With r2SCAN+rVV10, we obtain for rhombohedral PbSiF6 (R-3m) a net spin moment of 0.00 Bohr magnetons per atom.

Calculations on Zr25Te48 (P3) with r2SCAN yield a mean atomic volume of 31.9 A^3/atom.